Task: estimate the GGA-PBEsol result for orthorhombic ordered AlGeSe1.5S0.5 (Fmm2, no. 42).
Answer: density of states within about 0.4 eV of the Fermi level 0.224 states/eV per atom and highest zone-centre vibration of the computed cell 448.9 cm⁻¹

Task: estimate the DFT-LDA result for CaAg2 (C2/m).
Answer: density of states within about 0.4 eV of the Fermi level 0.380 states/eV per atom

Q: What does r²SCAN give for Ti3C2Al (P63/mmc)?
A: The density of states within about 0.4 eV of the Fermi level is 0.293 states/eV per atom.

Q: What does rev-vdW-DF2 give for hexagonal TaNb5N6 (tantalum niobium nitride) (P-62m, no. 189)?
A: The density of states within about 0.4 eV of the Fermi level is 0.210 states/eV per atom.

Q: What does LAK give for orthorhombic ruthenium monosilicide (Pnma, no. 62)?
A: The density of states within about 0.4 eV of the Fermi level is 0.604 states/eV per atom.

Q: What does HISS give for monoclinic NbWO4 (niobium tungsten oxide) (Pm, no. 6)?
A: The density of states within about 0.4 eV of the Fermi level is 0.242 states/eV per atom.

Task: estimate the HSE result for cubic Sn7C (tin carbide) (P-43m, no. 215).
Answer: density of states within about 0.4 eV of the Fermi level 0.239 states/eV per atom

Task: estimate the DFT-LDA result for monoclinic Hf2ZrIr6Pt3 intermetallic (C2/m, no. 12).
Answer: density of states within about 0.4 eV of the Fermi level 0.537 states/eV per atom

Q: What does HSE give for monoclinic GaIn3N3Sb (Cm, no. 8) (remark: doubtful)?
A: The density of states within about 0.4 eV of the Fermi level is 0.141 states/eV per atom.

Q: What does r²SCAN give for monoclinic FeCo2In3Ga intermetallic (C2/m, no. 12) (remark: doubtful)?
A: The density of states within about 0.4 eV of the Fermi level is 0.475 states/eV per atom, the spin polarisation near the Fermi level is -46.58 %, the highest zone-centre vibration of the computed cell is 274.5 cm⁻¹ and the largest spin moment on one atom is 2.460 μB.

Task: estimate the LDA (VWN) result for RuIr3 (Pm-3m).
Answer: density of states within about 0.4 eV of the Fermi level 0.918 states/eV per atom

Task: estimate the r²SCAN+rVV10 result for tetragonal ordered Hf0.5Zr0.5C (P4/mmm, no. 123).
Answer: density of states within about 0.4 eV of the Fermi level 0.128 states/eV per atom

Q: What does r²SCAN+D3(BJ)-ATM give for Hf3WO8 (Immm) (on the lattice of Ir3WO8)?
A: The density of states within about 0.4 eV of the Fermi level is 0.459 states/eV per atom.

Task: estimate the GGA-PBEsol result for rhombohedral Ge2Si3C2 (R3m, no. 160) (under 6 GPa).
Answer: density of states within about 0.4 eV of the Fermi level 0.186 states/eV per atom

Q: What does r²SCAN give for orthorhombic Ti2GaB3 (titanium gallium boride) (Imm2, no. 44)?
A: The density of states within about 0.4 eV of the Fermi level is 0.177 states/eV per atom and the highest zone-centre vibration of the computed cell is 831.6 cm⁻¹.

Q: What does GGA-PBEsol give for Ti10AlGa (C2/m)?
A: The density of states within about 0.4 eV of the Fermi level is 1.256 states/eV per atom, the shear modulus (Hill average) is 48.55 GPa, the Young's modulus (Hill average) is 128.3 GPa, the highest zone-centre vibration of the computed cell is 309.9 cm⁻¹, the energy of mixing from Ti5Al and Ti5Ga in the Cmmm structure is 0.856 meV/atom and the Poisson's ratio (Hill average) is 0.322.

Task: estimate the PBEsol+D3(BJ) result for Au2In5Sn3 (P1) (remark: doubtful).
Answer: density of states within about 0.4 eV of the Fermi level 0.412 states/eV per atom

Task: estimate the GGA-PBEsol result for GdYMn2Fe2Si4 (C222).
Answer: density of states within about 0.4 eV of the Fermi level 0.669 states/eV per atom, spin polarisation near the Fermi level -30.01 %, highest zone-centre vibration of the computed cell 419.6 cm⁻¹, largest spin moment on one atom 6.974 μB and energy of mixing from YMnFeSi2 and GdMnFeSi2 in the I-4m2 structure 0.070 meV/atom

Task: estimate the r²SCAN result for tetragonal LaSc2In2Ga intermetallic (I4/mmm, no. 139).
Answer: density of states within about 0.4 eV of the Fermi level 0.625 states/eV per atom, highest zone-centre vibration of the computed cell 228.5 cm⁻¹ and energy of mixing from LaSc2In3 and LaSc2Ga3 in the P4/mmm structure 24.11 meV/atom

Q: What does PBEsol+SOC give for normal spinel copper(II) gallate?
A: The density of states within about 0.4 eV of the Fermi level is 0.495 states/eV per atom, the largest spin moment on one atom is 0.611 μB and the largest orbital moment on one atom, in size is 0.136 μB.

Task: estimate the SCAN result for monoclinic Nb4V3WAl4 intermetallic (P2/m, no. 10).
Answer: density of states within about 0.4 eV of the Fermi level 0.770 states/eV per atom

Q: What does optPBE-vdW give for orthorhombic TiHf2Ge6 (titanium hafnium germanide) (C222, no. 21)?
A: The density of states within about 0.4 eV of the Fermi level is 0.449 states/eV per atom.

Task: estimate the HSE result for monoclinic Y2SiTe (C2/m, no. 12).
Answer: density of states within about 0.4 eV of the Fermi level 0.216 states/eV per atom

Task: estimate the HSE result for Ru3ZnGe2 (P4/mmm).
Answer: density of states within about 0.4 eV of the Fermi level 0.386 states/eV per atom and highest zone-centre vibration of the computed cell 270.9 cm⁻¹